{"compound": "a-InZnO (In:Zn = 1:5)", "system": "O atom (bonded to 4 Zn; 2.84 Å from the defect) at an O vacancy (charge +2; the missing O was bonded to 1 In and 3 Zn; nearest metals Zn at 2.4 Å, Zn at 2.5 Å, Zn at 2.7 Å, Zn at 3.1 Å and In at 3.1 Å)", "method": "HSE06 on r2SCAN geometries", "remark": "such values missed their lab check; a learned potential made the glass; includes a lasting rearrangement of the glass", "electric quadrupole coupling constant C_Q of the O-17 nucleus [MHz]": -2.77}
{"compound": "Ti(CH3)Cl3* → TiCl3* + CH3* on C54-TiSi2(111) (Si-terminated) with 17.6 H/nm² preadsorbed", "system": "1.36 nm² cell", "method": "RPBE//rev-vdW-DF2", "remark": "the surface itself rearranges; the layer rearranges into a higher form than its reference, and a lower one may exist; it may split as it lands; the layer has a lower arrangement that the search missed; the barrier may be far too high, as the path may not begin at the reactant's lowest pose; the search may have missed a lower arrangement of the layer; may include a further rebuilding of the surface; only an estimate, as no saddle converged; the reactant is unbound in this method, so this means little", "barrier height from the adsorbed reactant to the transition state [eV]": 0.56}
{"compound": "silicon-rich hydrogenated amorphous silicon nitride (SiN:H) with 13% H (modelled as Si52N56H16)", "system": "reaction Si-H + H2 → Si-H + H2 of one molecule with one Si-H bond, at one 1.48 Å bond picked as typical, with the attacked Si bonded to 1 H and 3 N, and the leaving H to 1 Si", "method": "rev-vdW-DF2 on r2SCAN+rVV10 geometries", "remark": "the same calculation in r2SCAN+rVV10 missed its lab check on reaction energies; the glass is a bond-switching model; an exchange, so it measures only a rearrangement of the glass", "net reaction energy (zero at infinitely separated molecule and glass, byproduct evolved as free gas, exothermic negative) [eV]": 0.00}
{"compound": "RhCl(PF3)(a) → RhCl(a) + PF3(a) on the rhodium (100) surface", "method": "rev-vdW-DF2", "remark": "this method puts whole depositions too far uphill", "reaction energy relative to isolated adsorbed species, without coadsorbate interactions [eV]": -0.11}
{"compound": "cubic BAs", "space_group": "No. 216", "system": "Cr replacing B (CrB), in its lowest form at each charge", "method": "HSE06", "remark": "not checked against measurements", "lowest eigenvalue of the elastic dipole tensor in charge state -1, with the Fermi level at the VBM (positive for lattice expansion) [eV]": 7.9, "intermediate principal value of the elastic dipole tensor (positive = expansive) for charge state -1, Fermi level at the VBM [eV]": 19.3, "largest eigenvalue of the defect force-dipole tensor at charge -1, with the Fermi level at the valence band edge (positive when the defect expands the lattice) [eV]": 19.3}
{"compound": "CH3O on Ir(111) with 1.9 hfac nm⁻² preadsorbed", "system": "1.61 nm² cell, hfac: hexafluoroacetylacetonate", "method": "r2SCAN+rVV10//rev-vdW-DF2", "remark": "the same calculation in rev-vdW-DF2 missed its lab check on clean surfaces", "reaction energy to form it from the gases CH4, H2O and H2 [eV]": 1.03}
{"compound": "In2O3 in non-crystalline form", "system": "reaction In-O + NH3 → In-NH2 + H-O of one molecule with one In-O bond, at one 2.24 Å bond picked as typical, with the attacked In bonded to 6 O, and the leaving O to 4 In at angles of 99°, 100° and 103° to the bond", "method": "r2SCAN+rVV10", "remark": "a learned potential made the glass", "calculated band gap at Γ of the host cell before the molecule is added [eV]": 1.18, "calculated reactant-state energy gap of the cell at the Gamma point (molecule alongside) [eV]": 0.85}
{"compound": "InGaZnO4", "space_group": "No. 10", "system": "Sn-Li pair (SnGa–LiZn), Ga and Zn ordered in rows, charge +1, spin 1/2, about C1 symmetry, nucleus: Ga with 5 O at 1.85 to 2.12 Å, 1.97 Å from the atom with the most spin", "method": "r2SCAN on HSE06 geometries", "remark": "the isotropic part lacks core polarization; in a test radical the isotropic part was over 25% off the all-electron value", "Fermi contact term for ⁶⁹Ga [MHz]": -63.8, "Ga-69 dipolar hyperfine constant A_dip (A∥ = A_iso + 2A_dip) [MHz]": -1.23}
{"compound": "polar orthorhombic (Pca21) HfO2 with Al on 3.12% of the cation sites and P on 3.12% of the cation sites", "system": "stress-free, one quasi-random Hf30AlPO64 cell, lowest unconstrained path found for polarization reversal in 32 formula units", "method": "r2SCAN", "remark": "not checked against measurements; a more distorted form of the stress-free polar phase is lower", "activation barrier for ferroelectric switching [meV per formula unit]": 31.1}
{"compound": "alpha-Al2O3", "space_group": "No. 167", "system": "Zr-La pair (ZrAl–LaAl), charge 0, spin 1/2, about C3 symmetry, nucleus: La with 9 O at 2.15 to 2.95 Å, part of the defect, 3.04 Å from the atom with the most spin", "method": "HSE06", "remark": "hardly checked against measurements for such a metal; the isotropic part lacks core polarization", "lanthanum-139 principal hyperfine constant closest to zero [MHz]": -1.20, "middle eigenvalue of the ¹³⁹La hyperfine interaction tensor (ordered by absolute value) [MHz]": -1.20, "¹³⁹La A-tensor principal component (largest in magnitude) [MHz]": 10.3}
{"compound": "Al3Zr", "space_group": "No. 139", "system": "freestanding 0.42 nm (110) film, D023 structure, 3 atomic layers, both faces Al-terminated", "method": "r2SCAN", "remark": "partly reconstructed from the ideal cut", "separation of atomic planes 1 and 2 from the top after relaxation [angstrom]": 1.306, "separation of atomic planes 2 and 3 from the top after relaxation [angstrom]": 1.306}
{"compound": "alpha-cristobalite SiO2 (101) surface, single silanol coverage 4.9 /nm²", "system": "reaction O-VCl3* + NH3 → O-VCl2(NH2)* + HCl (co-reactant's ligand exchange; following O-H* + VCl4 → O-VCl3* + HCl; the grafted V is bonded to one O and one OH of the surface), 1.63 nm² cell", "method": "r2SCAN+rVV10", "lower-bound estimate of the transition structure's imaginary frequency [cm⁻¹]": 200}
{"compound": "a-GaZnO (Ga:Zn = 1:2)", "system": "Ga atom (bonded to 4 O; 3.40 Å from the defect) at interstitial H (charge -1; as a hydroxyl; nearest metals Zn at 2.4 Å, Zn at 2.4 Å, Zn at 2.7 Å, Zn at 2.9 Å and Ga at 3.3 Å)", "method": "LAK on r2SCAN geometries", "remark": "such values missed their lab check; a learned potential made the glass; metals trap two of the electrons, and in HSE06 such forms are almost never as stable as charge +1; includes a lasting rearrangement of the glass", "nuclear quadrupole coupling constant C_Q of ⁷¹Ga [MHz]": -8.8}
{"compound": "cubic diamond (C)", "system": "vacancy-Sn pair (VC–SnC), charge -1, spin 1/2, about C2h symmetry, nucleus: C with 4 C at 1.51 to 1.55 Å, 1.51 Å from the atom with the most spin, mean of 4 alike", "method": "HSE06", "¹³C Fermi contact term a [MHz]": -7.43, "dipolar part of the ¹³C hyperfine interaction, (A∥ − A_iso)/2 [MHz]": 0.50, "spin density integrated over the atom's Voronoi cell [electrons]": -0.001, "Ns↑ − Ns↓ in the atom's PAW sphere [electrons]": -0.001, "local p-channel spin population (PAW-sphere projection) [electrons]": -0.004}
{"compound": "ZrC", "space_group": "No. 225", "system": "B in an interstitial position (B_i), most stable site, B next to 3 C and 1 Zr, B taken from B2H6 with release of H2", "method": "r2SCAN", "remark": "not checked against measurements", "solution energy E_sol excluding zero-point energy [eV]": 2.67, "dissolution energy including zero-point vibrational energy [eV]": 2.35}
{"compound": "bare monoclinic-phase HfO2 (-111) substrate", "system": "N atom (in C8H24N4Ta; bonded to 2 C and Ta; N-C 1.45 to 1.46 Å, N-Ta 2.02 Å) of the adsorbed product of the step Ta(NMe2)5 → Ta(NMe2)4* + NMe2*, coverage 0.76 per nm²", "method": "r2SCAN ΔSCF on r2SCAN+rVV10 geometries", "remark": "not checked against measurements; the product may have lower forms", "N 1s core-level shift referenced to N with 2 C neighbours and one Ta neighbour in Ta(NMe2)5 vapour, averaged over 5 such atoms [eV]": 0.39, "initial-state part of the N 1s shift relative to N bonded to 2 C and Ta in gaseous Ta(NMe2)5, a mean over 5 such atoms [eV]": 1.44, "screening part of the nitrogen 1s chemical shift, ref. N bound to 2 C and Ta in gaseous PDMAT, averaged over 5 such atoms [eV]": -1.05}